1. BaLaNi2Sb2 (space group P-3m1): AM05 computed bandgap energy 0.00 eV
2. cobalt monoboride (CoB) (space group Pnma, no. 62), +1.6% biaxial strain in (001), no Poisson relaxation: HISS computed bandgap energy 0.00 eV; vs experiment: unstrained CoB (Pnma): band gap 0 eV (a metal, no gap)